Formula	Symmetry	System	Theory	Remark	Wavenumber of the lowest-lying optical phonon at the Brillouin zone centre (negative if imaginary) [cm-1]
Ti5Mo4Ru	P4/mmm	-	MACE-MPA-0 (machine-learned potential)	-	31.11
TaNiGa	F-43m	-	SevenNet-l3i5 (machine-learned potential)	-	156.1
SnSi4O9	C2	-	MACE-MPA-0 (machine-learned potential)	-	42.60
ordered Mg0.125Hg0.5Zn0.375Te	P3m1	-	PET-MAD-S 1.6 (machine-learned potential)	-	11.69
ZrVCu2Sn4	P4mm	-	GGA-PBEsol	-	52.77
Au2CdGeSe2Te2	Fmm2	-	PET-OMAD-S (machine-learned potential)	-	16.80
MnInAl2	I4/mmm	-	LDA	-	110.1
LiCd2GaS4	I-4	-	GGA-PBEsol	-	62.60
Hf2FeMg	P4/mmm	-	GGA-PBEsol	-	39.92
CrPtAl	P6_3/mmc	-	GGA-PBEsol	not the ground state	73.20
As2O2Te	I4/mmm	-	r²SCAN	-	-260.0
Mn4CoGa	C2/m	-	PET-OMat-S (machine-learned potential)	-	148.6
Sc4PtAuAg6	I4mm	-	GGA-PBEsol	-	46.86
Y2GaAl4Si	Amm2	-	SevenNet-l3i5 (machine-learned potential)	doubtful: it relaxed to a cell whose proportions differ from the given one's by over 8%	102.5
BePb3S4	I-42m	-	PET-OMAD-S (machine-learned potential)	-	-50.96
NiAl3	Pmmm	-0.8% biaxial strain in the (001) plane	r²SCAN	-	146.9